Computed values

rev-vdW-DF2 predicts that CH3C adsorbed on Si-terminated ZrSi2(021) (axes c < a < b) (remark: this method missed its lab check) has a formation energy (against CH4(g) and H2(g)) of 1.46 eV. optB88-vdW//rev-vdW-DF2 predicts that TiHNCl on N/Ti-terminated TiN(100) (remark: the same calculation in rev-vdW-DF2 missed its lab check) has a formation energy (against Ti(s), HCl(g), NH3(g) and H2(g)) of -3.01 eV.